DFT results

[DFT (r2SCAN)] amorphous phase of In-Ga-Zn-O with 2:3:1 cation stoichiometry, O atom (bonded to 2 Ga and 1 Zn; 3.03 Å from the defect) at an O vacancy with one H 6.0 Å away (charge -1; as H on metal; the missing O was bonded to 1 In and 2 Ga; the metals nearest to the vacant site are In at 2.0 Å, Zn at 2.3 Å, Ga at 2.5 Å, Ga at 3.0 Å and In at 3.1 Å) (remark: such values missed their lab check; a learned potential made the glass; it may ionize in a larger cell; metals trap two of the electrons, and in HSE06 such forms are almost never as stable as charge +1): quadrupole coupling C_Q of ¹⁷O = 4.77 MHz, field-gradient asymmetry η = 0.19
[LAK on r2SCAN geometries] amorphous In-Ga mixed oxide with a molar In-to-Ga ratio of 1:1, O atom (bonded to 1 In and 2 Ga; 2.96 Å from the defect) at an O vacancy with one H 2.5 Å away (charge -1; as H on metal; the missing O was bonded to 3 In; the metals nearest to the vacant site are In at 1.6 Å, In at 1.9 Å, In at 2.2 Å, Ga at 3.2 Å and In at 3.5 Å) (remark: such values missed their lab check; a learned potential made the glass; metals trap two of the electrons, and in HSE06 such forms are almost never as stable as charge +1): quadrupole coupling C_Q of ¹⁷O = 4.47 MHz
[LAK on r2SCAN geometries] amorphous phase of In-Ga-Zn-O with 1:2:1 cation stoichiometry, O atom (bonded to 1 In and 2 Ga at 1.82 to 2.20 Å), defect-free quenched configuration #7 (remark: such values missed their lab check; a learned potential made the glass): quadrupole coupling C_Q of ¹⁷O = 5.28 MHz
[r2SCAN with semicore states] amorphous Ga-Zn oxide (Ga:Zn = 2:1), O atom (bonded to 3 Ga at 1.87 to 1.92 Å) (the lower in coupling of 2 such), defect-free, quenched sample 7 (remark: such values missed their lab check; a learned potential made the glass): quadrupole coupling C_Q of ¹⁷O = 5.51 MHz
[LAK on r2SCAN geometries] amorphous phase of In-Ga-Zn-O with 3:1:2 cation stoichiometry, O atom (bonded to 1 In, 1 Ga and 1 Zn; 3.06 Å from the defect) at an O vacancy with one H 2.1 Å away (charge -1; as H on metal; the missing O was bonded to 3 In; the metals nearest to the vacant site are In at 1.8 Å, In at 2.1 Å, In at 2.5 Å, In at 3.7 Å and In at 3.7 Å) (remark: such values missed their lab check; a learned potential made the glass; the structure isn't a minimum in HSE06; it may ionize in a larger cell; metals trap two of the electrons, and in HSE06 such forms are almost never as stable as charge +1): quadrupole coupling C_Q of ¹⁷O = -4.29 MHz
[DFT (r2SCAN)] amorphous phase of In-Ga-Zn-O with 10:1:1 cation stoichiometry, O atom (neighbours In at 2.05 Å (which has 5 O), In at 2.07 Å (6 O), In at 2.13 Å (6 O); 3.35 Å from the defect) at an O vacancy holding one H (charge +1; as H on metal; the missing O was bonded to 2 In and 1 Ga; nearest metals Ga at 2.0 Å, In at 2.3 Å, In at 2.7 Å, Zn at 3.7 Å and Ga at 3.8 Å) (remark: such values missed their lab check; a learned potential made the glass): quadrupole coupling C_Q of ¹⁷O = 5.78 MHz, field-gradient asymmetry η = 0.45
[DFT (r2SCAN)] amorphous In-Ga mixed oxide with a molar In-to-Ga ratio of 1:2, O atom (bonded to 2 In and 2 Ga; 3.96 Å from the defect) at an O vacancy holding one H (charge -1; as H on metal; the missing O was bonded to 1 In and 2 Ga; nearest metals Ga at 1.6 Å, In at 1.7 Å, Ga at 2.1 Å, Ga at 3.2 Å and Ga at 3.8 Å) (remark: such values missed their lab check; a learned potential made the glass; metals trap two of the electrons, and in HSE06 such forms are almost never as stable as charge +1): quadrupole coupling C_Q of ¹⁷O = -3.90 MHz, field-gradient asymmetry η = 0.33
[HSE06 on r2SCAN geometries] amorphous Ga-Zn mixed oxide with a molar Ga-to-Zn ratio of 1:2, O atom (bonded to 1 Ga and 2 Zn; 2.73 Å from the defect) at an O vacancy holding one H (charge -1; as H on metal; the missing O was bonded to 1 Ga and 3 Zn; nearest metals Zn at 1.8 Å, Zn at 1.9 Å, Ga at 2.3 Å, Zn at 2.4 Å and Zn at 3.3 Å) (remark: such values missed their lab check; a learned potential made the glass; metals trap two of the electrons, and in HSE06 such forms are almost never as stable as charge +1; includes a lasting rearrangement of the glass): quadrupole coupling C_Q of ¹⁷O = 5.00 MHz
[LAK on r2SCAN geometries] amorphous In-Ga mixed oxide with a molar In-to-Ga ratio of 1:5, O atom (bonded to 2 In and 2 Ga at 1.88 to 2.42 Å), defect-free quenched configuration #6 (remark: such values missed their lab check; a learned potential made the glass): quadrupole coupling C_Q of ¹⁷O = 3.37 MHz
[HSE06 on r2SCAN geometries] amorphous phase of In-Ga-Zn-O with 3:2:1 cation stoichiometry, O atom (bonded to 3 In and 1 Ga; 3.66 Å from the defect) at an O vacancy (charge +2; the missing O was bonded to 4 In; nearest metals In at 2.4 Å, In at 2.4 Å, In at 2.6 Å, In at 2.7 Å and Ga at 3.3 Å) (remark: such values missed their lab check; a learned potential made the glass; includes a lasting rearrangement of the glass): quadrupole coupling C_Q of ¹⁷O = -2.67 MHz
[DFT (r2SCAN)] a-Ga₂O₃, O atom (bonded to 3 Ga; 2.62 Å from the defect) at an O vacancy holding two H (charge 0; as two H on metals; the missing O was bonded to 3 Ga; nearest metals Ga at 1.8 Å, Ga at 1.9 Å, Ga at 2.0 Å, Ga at 2.8 Å and Ga at 3.2 Å) (remark: such values missed their lab check; a learned potential made the glass): quadrupole coupling C_Q of ¹⁷O = 5.21 MHz, field-gradient asymmetry η = 0.61
[DFT (r2SCAN)] amorphous phase of In-Ga-Zn-O with 2:1:3 cation stoichiometry, O atom (bonded to 4 Zn; 3.04 Å from the defect) at interstitial H (charge -1; as H on metal; nearest metals Zn at 1.7 Å, Ga at 1.8 Å, In at 2.6 Å, Ga at 3.0 Å and Zn at 3.0 Å) (remark: such values missed their lab check; a learned potential made the glass; usually not the lowest form at this charge): quadrupole coupling C_Q of ¹⁷O = -1.76 MHz, field-gradient asymmetry η = 0.77
[HSE06 on r2SCAN geometries] amorphous Ga-Zn mixed oxide with a molar Ga-to-Zn ratio of 5:1, O atom (bonded to 3 Ga; 3.95 Å from the defect) at interstitial H (charge +1; as a hydroxyl; nearest metals Ga at 2.4 Å, Ga at 2.4 Å, Ga at 2.8 Å, Ga at 3.0 Å and Ga at 3.1 Å) (remark: such values missed their lab check; a learned potential made the glass): quadrupole coupling C_Q of ¹⁷O = 5.63 MHz
[DFT (r2SCAN)] amorphous In-Zn mixed oxide with a molar In-to-Zn ratio of 2:1, O atom (bonded to 2 In and 2 Zn; 2.47 Å from the defect) at interstitial H (charge -1; as H on metal; nearest metals In at 1.8 Å, Zn at 2.2 Å, Zn at 2.5 Å, In at 2.7 Å and In at 3.0 Å) (remark: such values missed their lab check; a learned potential made the glass; usually not the lowest form at this charge; includes a lasting rearrangement of the glass): quadrupole coupling C_Q of ¹⁷O = -1.88 MHz, field-gradient asymmetry η = 0.64
[LAK on r2SCAN geometries] amorphous In-Zn oxide (In:Zn = 1:5), O atom (bonded to 1 In and 3 Zn; 3.55 Å from the defect) at interstitial H (charge -1; as a hydroxyl; nearest metals Zn at 2.4 Å, Zn at 2.4 Å, Zn at 2.5 Å, Zn at 2.6 Å and Zn at 2.6 Å) (remark: such values missed their lab check; a learned potential made the glass; it may ionize in a larger cell; metals trap two of the electrons, and in HSE06 such forms are almost never as stable as charge +1; includes a lasting rearrangement of the glass): quadrupole coupling C_Q of ¹⁷O = 2.46 MHz
[LAK on r2SCAN geometries] amorphous Ga-Zn mixed oxide with a molar Ga-to-Zn ratio of 1:5, O atom (bonded to 2 Ga and 1 Zn at 1.88 to 1.92 Å), defect-free quenched configuration #4 (remark: such values missed their lab check; a learned potential made the glass): quadrupole coupling C_Q of ¹⁷O = 4.58 MHz
[LAK on r2SCAN geometries] a-InGaZnO₄, O atom (bonded to 1 Ga and 2 Zn; 3.17 Å from the defect) at an O vacancy with one H 2.2 Å away (charge -1; as H on metal; the missing O was bonded to 1 In, 1 Ga and 1 Zn; the metals nearest to the vacant site are In at 1.6 Å, Ga at 1.7 Å, Zn at 2.5 Å, Zn at 2.7 Å and Ga at 3.7 Å) (remark: such values missed their lab check; a learned potential made the glass; metals trap two of the electrons, and in HSE06 such forms are almost never as stable as charge +1): quadrupole coupling C_Q of ¹⁷O = 3.82 MHz
[DFT (r2SCAN)] amorphous phase of In-Ga-Zn-O with 3:1:1 cation stoichiometry, O atom (bonded to 3 In; 2.90 Å from the defect) (the lower in coupling of 2 such) at interstitial H (charge -1; as H on metal; nearest metals In at 1.8 Å, In at 2.2 Å, In at 2.8 Å, Ga at 3.6 Å and In at 3.6 Å) (remark: such values missed their lab check; a learned potential made the glass; the structure isn't a minimum in HSE06; usually not the lowest form at this charge; includes a lasting rearrangement of the glass): quadrupole coupling C_Q of ¹⁷O = 4.34 MHz, field-gradient asymmetry η = 0.42
[LAK on r2SCAN geometries] amorphous In-Zn mixed oxide with a molar In-to-Zn ratio of 1:2, O atom (bonded to 1 In and 4 Zn; to 1 In and 3 Zn without the defect; 3.80 Å from the defect) at an O vacancy (charge +2; the missing O was bonded to 2 In and 2 Zn; nearest metals In at 2.4 Å, Zn at 2.5 Å, Zn at 2.7 Å, In at 2.8 Å and Zn at 2.9 Å) (remark: such values missed their lab check; a learned potential made the glass; includes a lasting rearrangement of the glass): quadrupole coupling C_Q of ¹⁷O = -2.18 MHz
[HSE06 on r2SCAN geometries] amorphous Ga-Zn oxide (Ga:Zn = 1:1), O atom (bonded to 1 Ga and 3 Zn; 3.63 Å from the defect) at interstitial H (charge +1; as a hydroxyl; nearest metals Ga at 2.3 Å, Ga at 2.3 Å, Zn at 2.4 Å, Ga at 2.7 Å and Zn at 3.0 Å) (remark: such values missed their lab check; a learned potential made the glass; includes a lasting rearrangement of the glass): quadrupole coupling C_Q of ¹⁷O = -2.00 MHz
[LAK on r2SCAN geometries] amorphous In-Ga-Zn oxide (In:Ga:Zn = 1:3:2), O atom (bonded to 1 In and 2 Ga; 3.06 Å from the defect) at an O vacancy holding two H (charge 0; as two H on metals; the missing O was bonded to 1 Ga and 3 Zn; nearest metals Zn at 1.7 Å, Zn at 2.0 Å, Ga at 2.3 Å, Zn at 2.9 Å and Ga at 3.2 Å) (remark: such values missed their lab check; a learned potential made the glass): quadrupole coupling C_Q of ¹⁷O = 3.68 MHz
[DFT (r2SCAN)] amorphous phase of In-Ga-Zn-O with 1:4:1 cation stoichiometry, O atom (bonded to 1 In, 1 Ga and 2 Zn; to 1 In, 1 Ga and 1 Zn without the defect; 2.27 Å from the defect) at interstitial H (charge -1; as H on metal; nearest metals Ga at 1.7 Å, Ga at 1.8 Å, Ga at 2.6 Å, Zn at 2.7 Å and In at 3.1 Å) (remark: such values missed their lab check; a learned potential made the glass; usually not the lowest form at this charge): quadrupole coupling C_Q of ¹⁷O = 3.62 MHz, field-gradient asymmetry η = 0.05
[r2SCAN with semicore states] amorphous phase of In-Ga-Zn-O with 1:3:6 cation stoichiometry, O atom (bonded to 1 Ga and 2 Zn at 1.87 to 1.96 Å), defect-free quenched configuration #7 (remark: such values missed their lab check; a learned potential made the glass): quadrupole coupling C_Q of ¹⁷O = 4.94 MHz
[r2SCAN with semicore states] amorphous phase of In-Ga-Zn-O with 1:1:2 cation stoichiometry, O atom (bonded to 1 In, 1 Ga and 2 Zn at 1.84 to 2.26 Å), defect-free quenched configuration #8 (remark: such values missed their lab check; a learned potential made the glass): quadrupole coupling C_Q of ¹⁷O = -1.64 MHz